According to r²SCAN+U, Rb2Ni(SO4)2·6H2O Tutton salt has an absolute value of the nuclear quadrupole coupling constant of nickel of 10.9 MHz, a highest-frequency Ni NQR line of 5.61 MHz, a sulfur electric field gradient (V_zz) of -0.63 ×10²¹ V/m², a sulfur electric field gradient (EFG) asymmetry parameter of 0.70, an absolute value of the nuclear quadrupole coupling constant of sulfur of 1.06 MHz and a highest-frequency S NQR line of 0.572 MHz.
According to r2SCAN, CeYS2F2 in P4mm, tetragonal has an average QTAIM atomic volume of Ce of 17.5 Å^3, an average QTAIM atomic volume of Y of 13.4 Å^3, an average QTAIM atomic volume of S of 24.9 Å^3 and an average QTAIM atomic volume of F of 11.8 Å^3.
According to r²SCAN+rVV10, Cs3Mg2PuBr9 in P-3m1 has an E_f of -1.88 eV/atom.
At the r2SCAN level, TiNbMn2 in Fm-3m shows a Ti 3d orbital occupancy per atom of 2.9, a DOS-weighted average of E − E_F over occupied Ti 3d states of -1.80 eV, a Nb 4d orbital occupancy per atom of 4.4, a DOS-weighted average of E − E_F over occupied Nb 4d states of -2.44 eV, a Mn 3d orbital occupancy per atom of 6.0 and a DOS-weighted average of E − E_F over occupied Mn 3d states of -1.59 eV.
At the r2SCAN level, Ti5Ru6Sn in Immm shows a Sn 5p orbital occupancy per atom of 2.9 and a DOS-weighted average of E − E_F over occupied Sn 5p states of -4.29 eV.
At the r2SCAN level, Zr2ON2 in Cm, monoclinic shows a CBM effective mass of 1.50 m0.
At the r2SCAN level, ScMg4Zn7 in P3m1, trigonal shows a 11 component of the elastic stiffness tensor in Voigt notation of 128 GPa, a 12 component of the elastic stiffness tensor in Voigt notation of 45.1 GPa, a 13 component of the elastic stiffness tensor in Voigt notation of 43.5 GPa, a 33 component of the elastic stiffness tensor in Voigt notation of 114 GPa, a 44 component of the elastic stiffness tensor in Voigt notation of 27.9 GPa and a 14 component of the elastic stiffness tensor in Voigt notation of -2.5 GPa.
At the r2SCAN level, MgRh2Al in P4/mmm, tetragonal shows a mean Bader effective charge Q_B of Mg of 1.59 e, a mean Bader effective charge Q_B of Rh of -1.81 e and a mean Bader effective charge Q_B of Al of 2.03 e.
According to r2SCAN, Sc3Mg2Pd3 in Immm, orthorhombic has a Mg–Pd nearest-neighbor distance of 2.77 Å and a Sc–Pd nearest-neighbor distance of 2.77 Å.
At the r²SCAN+rVV10 level, KNpPuCl6 in P-31c shows an electron mass m* in the basal (ab) plane of 14 m0.
According to r2SCAN, full-Heusler Ni2MnAl has a Ni 3d orbital occupancy per atom of 8.9, a DOS-weighted average of E − E_F over occupied Ni 3d states of -2.55 eV, a Mn 3d orbital occupancy per atom of 5.6, a DOS-weighted average of E − E_F over occupied Mn 3d states of -3.05 eV, an Al 3p orbital occupancy per atom of 2.8 and a DOS-weighted average of E − E_F over occupied Al 3p states of -4.00 eV.
According to r2SCAN, Zr6AuSb2 in P-62m has a calculated band gap in the presence of spin-orbit coupling of 0.00 eV.
At the r2SCAN level, KNa2ThF8 in I-4m2, tetragonal shows a plasma energy of 1.02 eV, an rms band velocity at the Fermi level of 1.01 ×10⁵ m/s, a ρλ of 52.2 ×10⁻¹⁶ Ω m², a ħω_p,min of 0.18 eV, a ħω_p (max) of 1.24 eV and a ρλ product along the best axis of 35.6 ×10⁻¹⁶ Ω m².
At the r2SCAN level, ScRuSn in I4/mmm, tetragonal (remark: metallic, and in good metals electrons carry most of the heat) shows a K/μ of 2.08, a longitudinal sound velocity v_L of 4.61 km/s, a transverse sound velocity of 2.50 km/s, a mean sound velocity v_m of 2.78 km/s, a Debye temperature (Θ_D) of 304 K and a minimum lattice thermal conductivity of 0.72 W m⁻¹ K⁻¹.
At the r2SCAN level, CaTa2O6 in C2/m shows an average QTAIM atomic volume of Ca of 12.3 Å^3, an average QTAIM atomic volume of Ta of 9.6 Å^3 and an average QTAIM atomic volume of O of 15.4 Å^3.
According to r2SCAN, La9Ga4 in I4/m, tetragonal has a real dielectric function ε_1(633 nm) of -4.3 and an imaginary relative permittivity (2nk) at 633 nm of 27.
At the r2SCAN level, Ba3(BO3)P in P6_3/mmc, hexagonal shows an oxygen electric field gradient (V_zz) of -5.63 ×10²¹ V/m², an oxygen electric field gradient (EFG) asymmetry parameter of 0.65, an absolute value of the nuclear quadrupole coupling constant of oxygen of 3.48 MHz and a highest-frequency O NQR line of 0.977 MHz.
According to r2SCAN, Au7In2SnBi2 in C2/m, monoclinic has a DOS at E_F with SOC of 0.35 per eV per atom.
According to r2SCAN, Sr4AlSn3 in Pmm2, orthorhombic has a 11 component of the elastic stiffness tensor in Voigt notation of 75.0 GPa, a 12 component of the elastic stiffness tensor in Voigt notation of 19.3 GPa, a 13 component of the elastic stiffness tensor in Voigt notation of 18.5 GPa, a 22 component of the elastic stiffness tensor in Voigt notation of 66.2 GPa, a 23 component of the elastic stiffness tensor in Voigt notation of 17.8 GPa and a 33 component of the elastic stiffness tensor in Voigt notation of 68.5 GPa.
According to r²SCAN+U, SrLa2Cu2O6 in I4/mmm, tetragonal has a net magnetic moment μ of 0.00 μB/atom.
At the r²SCAN+rVV10 level, NiPS3 in R-3 shows a mean atomic volume of 18.5 A^3/atom.
According to r²SCAN+rVV10 shifted to the HSE06 gap, Tl3PbI5 in P2_12_12_1, orthorhombic has a direct optical absorption onset E_onset at 1 μm⁻¹ of 3.27 eV, a calculated absorption onset energy minus bandgap of 0.11 eV, a direct optical absorption onset E_onset at 10 μm⁻¹ of 3.46 eV, an absorption coefficient at 589 nm from direct transitions of 0.00 per μm and an ideal solar cell efficiency η (thickness L = 0.5 μm, direct absorption) of 2.4 %.
According to r2SCAN, Cu2Zn6Al in C2/m, monoclinic has an E_f of -0.03 eV/atom.
At the r2SCAN level, Gd3Rh2Ag in P4/mmm, tetragonal shows a net magnetic moment μ of 3.60 μB/atom.